DFT results

* Zr2B3 (Cmcm), -1% uniaxial strain along [001]: r2SCAN unit-cell parameter a 3.547 Å, unit cell dimension b 20.45 Å, c-axis lattice parameter 3.166 Å, mass density 6.214 g/cm^3, ⟨d_NN⟩ 2.117 Å, minimum first-shell distance around B 1.829 Å